Computed values

crystal & system & method & remark & result \\
\hline
Si DB backed by three Si atoms near the Si(001)/Al₂O₃ interface & 0.5 Å into the Si from interface 2, the lower (001) face of Si against Al2O3, total charge 0, reaction: Si• + H2 → Si-H + H & RPBE + transition-state theory with a kT/h prefactor & one path at one site in one model; the released atom ends up bonded, not free; the same calculation in HSE06 missed its lab check & log10 kf (kf in s⁻¹, ZPE-corrected) at 125 °C 1.2; log10 kf (kf in s⁻¹, ZPE-corrected) at 400 °C 6.2; log10(k_rev/s⁻¹) with zero-point energy correction at 125 °C 3.4; log10(k_rev/s⁻¹) with zero-point energy correction at 400 °C 7.5 \\
bare TiN(100) slab & full inhibitor layer of methanethiol (bound by MeSH → CH3S* + ½ H2), 6.2 molecules per nm² in a 1.78 nm² surface cell & r2SCAN+rVV10 & its electronic state is in doubt & workfunction 3.61 eV \\
isolated neutral Cu–Ta diatomic system & lowest-energy spin-unrestricted solution found & scalar-relativistic r2SCAN & - & ⟨S²⟩ at 1.4 Å 6.04; ⟨S²⟩ at 1.5 Å 6.01; ⟨S²⟩ at 1.6 Å 6.02; ⟨S²⟩ at 1.8 Å 6.02; ⟨S²⟩ at 2 Å 6.02; ⟨S²⟩ at 2.2 Å 6.02 \\
Sn(NMe2)4 adsorbed on bare Ir(111) & associative (non-dissociative) adsorption at 0.98 nm⁻² & r2SCAN+rVV10 & partly dissociated, with a bond stretched by over 18%; at best metastable, as a reacted form is lower in r2SCAN+rVV10 & substrate deformation energy E_def,sub 0.25 eV; ΔE_def of the adsorbate 2.70 eV; adsorbate-surface interaction energy E_int at the adsorbed geometry -7.41 eV; nonlocal vdW term of the adsorption energy -1.51 eV \\
gas-phase ion-pair formation e⁻ + dmap → CH2NMe2⁻ + MeCHO⁺ + e⁻ & parent molecule: 1-dimethylamino-2-propoxyl radical & B2GP-PLYP-D3(BJ)//ωB97X-D3(BJ) & not checked against measurements & thermodynamic threshold (T = 0 K) 10.36 eV \\
CH₃C(C)C(C)CH₃* on mixed Ru/Si-terminated RuSi(110) (CsCl structure) & - & RPBE//rev-vdW-DF2 & the same calculation in rev-vdW-DF2 missed its lab check & energy of formation from CH₄(g) and H₂(g) 8.30 eV \\
atomic Cl adsorbed on Si-terminated Mo5Si3(110) & - & detailed balance with unit sticking on RPBE//rev-vdW-DF2 & the same calculation in rev-vdW-DF2 missed its lab check on binding energies & log10 of the desorption rate constant in s⁻¹ at 200 °C -20.7; log10 of the desorption rate constant in s⁻¹ at 300 °C -14.6; log10 of the desorption rate constant in s⁻¹ at 400 °C -10.3 \\
4H-SiC(0001) surface with each topmost Si atom capped by one H atom & surface Si atom (bonded to 3 C, and to Si of the adsorbate; 0.1 Å above the adsorbate-free surface's top heavy atom) beside the adsorbed product of the step Si-H* + SiMe3(NMe2) → Si-SiMe3* + HNMe2, at a coverage of 1.02/nm² & r2SCAN on r2SCAN+rVV10 geometries & the product may have lower forms & ground-state Bader charge of Si 1.91 e; QTAIM charge of Si in the presence of the core hole, including the hole's charge 0.84 e \\